First-principles data

formula & system & functional & remark & result \\
\hline
amorphous InGaZnO_x (In/Ga/Zn molar ratio 1/1/2) & Zn atom (bonded to 4 O; 3.07 Å from the defect) at interstitial H (charge +1; as a hydroxyl; nearest metals Zn at 2.5 Å, Zn at 2.5 Å, In at 2.7 Å, In at 2.7 Å and In at 2.7 Å) & LAK on r2SCAN geometries & such values missed their lab check; a learned potential made the glass; includes a lasting rearrangement of the glass & C_Q(⁶⁷Zn) 45.0 MHz \\
amorphous gallium-zinc oxide (1:5 Ga:Zn) & Zn atom (with a share of the trapped electrons; neighbours O at 1.99, 2.00 and 2.17 Å; nearest metal Ga at 2.44 Å; 1.78 Å from the defect) at an O vacancy holding one H (charge -1; as H on metal; the missing O was bonded to 1 Ga and 3 Zn; nearest metals Ga at 1.6 Å, Zn at 1.8 Å, Zn at 2.1 Å, Zn at 2.7 Å and Ga at 3.2 Å) & LAK on r2SCAN geometries & such values missed their lab check; a learned potential made the glass; metals trap two of the electrons, and in HSE06 such forms are almost never as stable as charge +1; the sign means little, as η is near 1 & C_Q(⁶⁷Zn) 25.7 MHz; quadrupole asymmetry parameter η 0.93 \\